First-principles data

[r2SCAN-D4/SMD//B3LYP-D4] splitting of SiF3–CH3 (a cluster mimicking low-k organosilica) at the Si–C bond by OH⁻ under aqueous conditions, 1 further explicit water, etchant at 1 mol/L, associative path (remark: this method missed its lab check; with so few waters the separated reactants lie too high, so the etchant seems too reactive): ΔG‡(25 °C, largest rise from reactants or any earlier minimum) = 129.8 kJ mol⁻¹, base-10 logarithm of the per-bond Eyring rate in s⁻¹ at 25 °C and an etchant concentration of 1 mol L⁻¹ = -9.9
[r2SCAN-D4//ωB97X-D3(BJ)] reactant complex of the gas-phase abstraction Hf(N(CH3)2)4 + H → Hf(CH3NCH2)(N(CH3)2)3 + H2, doublet (remark: not checked against measurements): enthalpy relative to the separated reactants at 298 K = -57.2 kJ mol⁻¹
[RPBE//rev-vdW-DF2] surface reaction SiCl2OC(CH3)(CHC(CH3)(O))(ads) → SiClOC(CH3)(CHC(CH3)(O))(ads) + Cl(ads) on MnP-type RhSi(011) with Si termination (lattice parameters b < a < c) (remark: not checked against measurements): reaction energy with each species adsorbed separately = -0.88 eV
[r2SCAN+rVV10] bare Ru(0001), reaction Ru(tmm)(CO)3 → Ru(tmm)(CO)2* + CO* (Ru(tmm)(CO)3 = tricarbonyl(trimethylenemethane)ruthenium) at a full inhibitor layer of 2,2,6,6-tetramethyl-3,5-heptanedione (enol) (bound by Hthd → C11H19O2* + ½ H2; 1.9 per nm²), less one molecule per cell,, 1.57 nm² cell (remark: the inhibitors move aside, over an unknown barrier): Bader atomic charge of the C atom taking part in the reaction, at the transition state = 0.76 e